First-principles data

DFT (PBE) gives ordered Cd0.5Hg0.5S0.5Te0.5 (space group R3m, #160) a lattice parameter along the a axis of 4.463 Å and a lattice parameter c of 21.85 Å.

PBE+D3(BJ) predicts that Sb_Se (next to 1 Nb and 2 W) in NbWSe4 (space group Pmma, #51) (1/16 substitution) has a density of states within about 0.4 eV of the Fermi energy of 0.502 states/eV per atom.

hybrid DFT (HSE06) predicts that a 2D sheet of InTe has a calculated largest spacing between adjacent energy levels near the Fermi level of 2.111 eV and a calculated HOMO-LUMO energy gap ΔEHL of 2.111 eV.

DFT (PBEsol) predicts that a (100)-oriented MnFeGe4 surface (space group I422, #97) (8.8 Å thick) has a density of states within about 0.2 eV of the Fermi energy of 0.714 states/eV per atom, a spin polarization around the Fermi energy of -23.30 % and a maximum spin magnetic moment on a single atom of 2.471 μ_B.

DFT (LDA) gives a 2D sheet of 2H-SnS2 (N = 2 layers) an E_vac − E_VBM of 6.92 eV. As measured, SnS2 (P-3m1) has an ionisation energy of 6.44 eV (single crystal, 300 K, slight surface contamination, possible band bending, XPS).

DFT (LDA) predicts that Mn_Ag in Ag (1/27 substitution) has a spin polarization around the Fermi energy of -11.35 %, a M_tot per cell of 4.587 μ_B and a maximum spin magnetic moment on a single atom of 3.915 μ_B.

DFT (PBEsol) gives HfMoN2 (space group P-6m2, #187) a density of states within about 0.2 eV of the Fermi energy of 0.618 states/eV per atom, an average electron speed at the Fermi level of 2.852 10⁵ m/s, a shear modulus (VRH average) of 131.3 GPa, a modulus of elasticity (Hill average) of 346.1 GPa, an elastic stiffness constant C11 of 505.4 GPa and an elastic stiffness constant C12 of 210.1 GPa.

DFT (PBE) gives a (110)-oriented bcc Ta surface (9.3 Å thick) a γ_surf of 2.34 J/m². When Ta (bcc, Im-3m) is measured, the mean surface energy is 2.9 J/m² (best value, extrapolated to 0 K).

DFT (PBE) gives neutral V_O in Zr2N2O (space group P2_1/m, #11) (cell size N_atoms = 40) an average outward movement of the atoms coordinating the defect site of -0.059 Å and a maximum host-atom displacement of 0.502 Å.

DFT (PBEsol) predicts that Sb_P in ordered NaMnP0.5As0.5 (space group P4mm, #99) (1/4 substitution) has an energy of substitution of 1.35 eV.

WC predicts that L10 PdAu (space group P4/mmm) (remark: doubtful) has a density of states within about 0.4 eV of the Fermi energy of 0.757 states/eV per atom.

PET-OMat-S (machine-learned potential) gives Sn2SiC (space group R3m) a heat of formation of 0.55 eV/atom.

hybrid DFT (HSE06) predicts that neutral C_i in KCuH3 (space group I4/mcm, #140) (cell size N_atoms = 30) has a calculated HOMO-LUMO energy gap ΔEHL of 0.723 eV.

DFT (LDA) gives TiS3 (space group P21/m) a shear modulus (VRH average) of 27.12 GPa, a modulus of elasticity (Hill average) of 68.69 GPa and a polycrystalline Poisson's ratio ν (Hill average) of 0.266.

DFT (PBEsol) predicts that a (001)-oriented SrNiO2 surface (space group Cmcm, #63) (5.6 Å thick) has a γ_surf of 1.11 J/m².

DFT (PBEsol) gives neutral V_O in BaNb3O6 (space group Cm, #8) (cell size N_atoms = 30) an average outward movement of the atoms coordinating the defect site of 0.023 Å and a maximum host-atom displacement of 0.157 Å.

MACE-MPA-0+D3(BJ) (machine-learned potential) predicts that ZrTi3S5O3 (space group Amm2, #38) (remark: doubtful: the cell and its end members may not have kept one structure) has a formation energy referenced to the Cmmm phases of ZrTi3O8 and ZrTi3S8 of 111.0 meV per atom.

DFT (r2SCAN) predicts that a (11-20)-oriented KCaCO3F surface (space group P-6m2, #187) (5.2 Å thick) has an E_vac − E_VBM of 5.94 eV.

PW91 gives P_N in delta′-NbN (25% P doping) a density of states within about 0.4 eV of the Fermi energy of 0.401 states/eV per atom.

PET-OMAD-S (machine-learned potential) gives a (110)-oriented Nb2CN surface (space group P4/mmm, #123) (4.4 Å thick) a γ_surf of 1.32 J/m².

DFT (PBE) gives TiW (space group P2_1/m, #11) a density of states within about 0.2 eV of the Fermi energy of 1.173 states/eV per atom and an average electron speed at the Fermi level of 3.372 10⁵ m/s.

DFT (PBE) predicts that neutral V_Ga (site 1 of 2) in ordered In0.5Ga1.5NAs (space group Amm2, #38) (cell size N_atoms = 32) has a density of states within about 0.4 eV of the Fermi energy of 0.147 states/eV per atom.

DFT (PBEsol) predicts that the (100) surface of NiAgCu2 (space group I-4m2) (3.7 Å film) has a γ_surf of 1.62 J/m².

DFT (PBE) gives Ga2Al2SbAs3 (space group Fmm2) a cell volume per atom of 25.1 A^3/atom.